Computed values

MgNa4Te2Cl2(100) slab [I4/mmm], thickness t = 5.9 Å | r2SCAN meta-GGA | calculated minimum direct band gap 2.844 eV
MoHfCN(11-20) slab [P3m1], thickness t = 8.9 Å | SevenNet-l3i5 (machine-learned potential) | surface energy 2.0 J/m²
InCo2Sb [C2/m] | DFT (PBEsol) | volume 16 Å³ per atom
rammelsbergite (NiAs2) [Pnnm], (100) surface, 4.7 Å film | DFT (PBEsol) | surface energy 1.6 J/m²
ZnCdMgO3(11-20) slab [P3m1], thickness t = 9.4 Å | DFT (PBE) | mean nearest-neighbour (NN) spacing 2.038 Å | slab thickness between the outermost nuclei 8.320 Å | shortest interatomic distance 1.880 Å
HfWMo2SeTe7 [Pm] | DFT (PBE) | density of states N(E) averaged over approximately E_F ± 0.4 eV 0.351 states/eV per atom
TiHfO4 [Pmc2_1], neutral point defect Va_O (next to 2 Ti), 24 atoms per supercell, pure elements as reference | DFT (PBE) (remark: doubtful: it includes the strain energy of another functional's geometry) | E_form 5.7 eV
alpha-Hf(11-20) slab, thickness t = 6.4 Å | r2SCAN meta-GGA | work function Φ 3.1 eV [experiment: Hf (P63/mmc): work function = 3.9 eV (commercially pure, 0.2-3% Zr)]
SnSi4C2Ge3(010) slab [Cm], thickness t = 7.3 Å | DFT (PBEsol) | E_vac − E_VBM 4.7 eV
α-SnO [P4/nmm] | PBE+D3(BJ) | density of states N(E) averaged over approximately E_F ± 0.4 eV 0.045 states/eV per atom
SnHfTe2Se2, free-standing 2D crystal | DFT (PBE) | cell length a 3.874 Å | b-axis length 7.037 Å | mean nearest-neighbour (NN) spacing 2.757 Å | thickness between the outermost atoms 3.421 Å | mean interatomic distance between tellurium and its 3 nearest neighbouring atoms 2.970 Å
MnNaK5Cl8 [Immm] | HSE06 hybrid DFT | calculated E_gap 5.0 eV